Simulation summary

crystal; space group; case; theory; remark; result
a-GaZnO (Ga:Zn = 5:1); -; "Ga atom (neighbours O at 1.85, 1.88 and 1.93 Å; H at 1.64 Å; nearest metal Ga at 3.06 Å; 1.64 Å from the defect) at an O vacancy holding one H (charge +1; as H on metal; the missing O was bonded to 2 Ga and 1 Zn; nearest metals Ga at 1.9 Å, Ga at 2.0 Å, Ga at 3.2 Å, Ga at 3.3 Å and Zn at 3.5 Å)"; LAK ΔSCF on r2SCAN geometries; "not checked against measurements; a learned potential made the glass; without the cell's charged background, about 0.2 eV higher per unit of positive charge"; Ga 2p BE shift vs. mean Ga BE of the defect-free film 0.07 eV
decomposition of surface-bound CH3CH2I to surface-bound CH2CH2I and hydrogen adatom on W(110); -; -; RPBE//rev-vdW-DF2; not checked against measurements; reaction energy at infinite separation of the adsorbed species -0.17 eV
ion-pair production in the gas phase (e + TiF2Cl2 → TiF2Cl⁺ + Cl⁻ + e); -; -; PBE0-D3(BJ)//ωB97X-D3(BJ); not checked against measurements; thermodynamic threshold energy at 0 K 9.64 eV
gas-phase ion-pair formation e⁻ + OsMe4 → OsMe3⁺ + CH3⁻ + e⁻; -; -; r2SCAN-D4//ωB97X-D3(BJ); not checked against measurements; thermodynamic threshold energy at 0 K 9.97 eV
the fcc Ir(111) / C49 ZrSi2(001) junction; -; listed from the bottom up, matched at 17:4 surface cells, strained by up to 1.6%, each crystal's close-packed rows turned from the last one's by 11°; LAK + Landauer transport; "the same calculation in r2SCAN missed its lab check on sharp joins of pure metals; an idealized interface; may not be converged"; "AR 3.62 fΩ m²; mean electron reflection probability for incidence from the lower Ir 89.7 %; ⟨R⟩ from the top ZrSi2 side 48.1 %; Landauer conductance divided by cross-sectional area 0.1903 ×10¹⁵ S/m²"
threefold-coordinated N with a dangling bond (bonded to two Ga and one Al) near SiO2/Al0.25Ga0.75N interfaces on polar Al0.25Ga0.75N faces; -; 0.8 Å into the Al0.25Ga0.75N from interface 2, the N face, (000-1), of Al0.25Ga0.75N against SiO2, total charge 0, reaction: N• + H2 → N-H + H; HISS; "one path at one site in one model; the start is hardly a minimum; the reactants have a lower arrangement; not checked against measurements"; "forward energy barrier 0.04 eV; ΔE_rxn -0.73 eV"
Ru(0001) (clean surface); -; "C atom (in C2H6Ga; bonded to 3 H and Ga; one of 2 alike) of the adsorbed product of the step GaMe3 → GaMe2* + Me*, adsorbate coverage of 0.99 per nm²"; RPBE ΔSCF on r2SCAN+rVV10 geometries; "its lab check passed, but had no case like this; the product may have lower forms"; E_B(C 1s) (E_F = 0, calibrated to one experimental line) 283.12 eV
fcc rhodium (111) junction with a 7-atomic-plane N-terminated rock-salt TiN(111) liner; -; layers given from bottom to top, coincidence supercell of 9:7:9 surface cells, strain ≤ 1.2%, close-packed directions rotated by 19° then 19° from one crystal to the next, leads in twin orientation; r2SCAN; an idealized interface; "upper-interface interlayer spacing, TiN–Rh 1.88 Å; minimum N–Rh separation across the TiN/upper Rh interface 1.98 Å; minimum Ti–Rh separation across the TiN/upper Rh interface 2.92 Å"
the first intermediate in the aqueous cleavage of the Si-N bond of Si(OH)2F-NHSiH3 (a cluster model of silicon nitride) by water (helped by H3PO4); -; "3 further explicit waters, etchant at 1 mol/L, associative path; at this point: adduct"; B3LYP-D4/C-PCM; -; Si–N distance to the leaving group 1.717 Å
bare, unpassivated (10-10) AlN; -; "surface Al atom (bonded to 3 N, and to N of the adsorbate; 0.1 Å below the adsorbate-free surface's top heavy atom) beside intact adsorbed N2, adsorbate coverage of 1.08 per nm²"; r2SCAN on r2SCAN+rVV10 geometries; -; "ground-state Bader charge of Al 2.40 e; Bader charge of Al with the core hole (hole charge included) 2.68 e"
gas-phase dissociation ZnEtPh → ZnPh + C2H5; -; -; r2SCAN-D4//ωB97X-D3(BJ); not checked against measurements; dissociation energy at 0 K 2.63 eV
XeF2 on (2×1) Si0.5Ge0.5(100) with the dimer dangling bonds saturated by hydrogen, one H per dimer atom; -; coverage 0.82 per nm², reacted: split into Xe (unbound), F (on Si) and F (on Ge), 2 Xe-F bonds opened; ωB97M-V//r2SCAN+rVV10; "not checked against measurements; one random arrangement of the alloy; other products may be lower"; reaction energy for chemisorption from the gas, with reaction at the surface (negative = exothermic) -6.37 eV
Al; Fm-3m; interstitial O, under 1 bar of O2, if no compound forms; RPBE on rescaled r2SCAN geometries; "the same calculation in r2SCAN missed its lab check on heats of solution; beyond the dilute limit, so only a formal value"; "log10 of the oxygen solubility (atoms per host atom) at 100 °C 35.0; log10 of the oxygen solubility (atoms per host atom) at 400 °C 17.4; log10 of the oxygen solubility (atoms per host atom) at 800 °C 9.3"
aqueous-phase Si–O bond scission via O-attack of NH2OH on the SiO2 model cluster Si(OSiH3)(OH)2-OSiH3; -; explicit solvation by 3 further H2O, 1 mol dm⁻³ etchant, by an associative mechanism; ωB97M-V/SMD//B3LYP-D4; this method missed its lab check; "free energy of the pre-reaction complex with respect to the isolated reactants at 25 °C 24.6 kJ mol⁻¹; free energy of the Si–O bond-forming transition state TS1 relative to the isolated reactants at 25 °C 45.1 kJ mol⁻¹; relative Gibbs energy of the intermediate adduct (25 °C, separated reactants taken as zero) 37.1 kJ mol⁻¹; relative free energy of TS2 at 25 °C (Si-O cleavage, separated reactants taken as zero) 92.6 kJ mol⁻¹; ΔG_PC relative to isolated reactants (T = 25 °C) 43.0 kJ mol⁻¹"
B-tantalum pentoxide; C2/c; La_Ta; r2SCAN with HSE06 band edges; -; lowest stable charge state -2 e
amorphous SiO2 with a surface OH density of 4.1 nm⁻²; -; "C atom (in C2H5; bonded to 3 H and C) of reacted AlEt3 (split into C4H10Al (on O) and C2H5 (on Si)), adsorbate coverage of 0.69 per nm²"; r2SCAN ΔSCF on r2SCAN+rVV10 geometries; "not checked against measurements; one small patch, and a learned potential made the glass; the surface is metastable, as it has a lower form; other products may be lower"; "ΔE_B(C 1s) relative to C bound to 3 H and C in the free Al(C2H5)3 molecule -0.56 eV; initial-state part of the C 1s shift (relative to C bonded to 3 H and C in gaseous AlEt3) 0.42 eV; final-state (screening) part of the C 1s shift (relative to C bonded to 3 H and C in gaseous AlEt3) -0.98 eV"